First-principles data

At the PET-OMat-S (machine-learned potential) level, KLi2SbS4 (I-42m) shows a bulk modulus of 24 GPa. According to PET-MAD-S 1.6 (machine-learned potential), In$_{4}$GaP$_{4}$Bi (Imm2) has a bulk modulus of 60 GPa. At the GGA-PBEsol level, Ni2GaGe (P63/mmc) shows a bulk modulus of 155 GPa. At the MACE-MPA-0 (machine-learned potential) level, the Co-Ni-Ag compound CoNiAg$_{4}$ (P4/mmm) shows a bulk modulus of 106 GPa. At the HSE level, BaSbBiO$_{6}$ (P312) shows a bulk modulus of 87 GPa. According to HSE06+D3(BJ), W$_{4}$SeS$_{3}$Te$_{4}$ (Cm) has a bulk modulus of 63 GPa. According to r²SCAN, calcium silver selenide (CaAg$_{2}$Se$_{2}$) (P$\bar{3}$m1) has a bulk modulus of 57 GPa. At the PET-OMat-S (machine-learned potential) level, PtZnGa (P-62m) shows a bulk modulus of 119 GPa. At the GGA-PBEsol level, NaCdSb (P63/mmc) shows a bulk modulus of 26 GPa. According to GGA-PBEsol, Pb2TeCl2 (P-3m1) has a bulk modulus of 36 GPa. At the PET-OMAD-S+D3(BJ) (machine-learned potential) level, Cu$_{2}$CdSnSe$_{3}$Te (Cm) shows a bulk modulus of 63 GPa. At the rVV10 level, In$_{2}$Ga$_{2}$Te$_{3}$Se$_{3}$ (Cm) shows a bulk modulus of 31 GPa. At the MACE-MPA-0 (machine-learned potential) level, the Zn-Sc-Zr compound ZnSc$_{4}$Zr (P4/mmm) shows a bulk modulus of 53 GPa. According to GGA-PBEsol, the W-Co-Al compound WCo$_{2}$Al$_{3}$ (P4/mmm) has a bulk modulus of 197 GPa. At the SevenNet-l3i5 (machine-learned potential) level, indium gallium aluminum nitride (InGa$_{3}$AlN$_{5}$) (R3m) shows a bulk modulus of 161 GPa. According to MACE-MPA-0 (machine-learned potential), Co9CuPd2 (Immm) has a bulk modulus of 184 GPa.